DFT results

| Formula | Symmetry | Functional | Result |
|---|---|---|---|
| rock-salt LaAs | Fm-3m | SevenNet-0 (machine-learned potential) | largest normal-mode wavenumber at the simulation cell's Brillouin-zone center 130.1 cm⁻¹ |
| Ba3PbMg2F12 | Amm2 | SevenNet-0 (machine-learned potential) | largest normal-mode wavenumber at the simulation cell's Brillouin-zone center 491.7 cm⁻¹; Ba2MgF6–Pb2MgF6 mixing energy (I4/mmm endmembers as reference) -16.11 meV/atom |
| Ba1 Cu2 In1 S2 Se2 | Fmm2 | MACE-MPA-0 (machine-learned potential) | largest normal-mode wavenumber at the simulation cell's Brillouin-zone center 295.1 cm⁻¹; BaCu2InS4–BaCu2InSe4 mixing energy (I-42m endmembers as reference) 4.502 meV/atom |
| YLuTa2O8 (yttrium lutetium tantalum oxide) | I-4 | MACE-MPA-0 (machine-learned potential) | largest normal-mode wavenumber at the simulation cell's Brillouin-zone center 787.7 cm⁻¹ |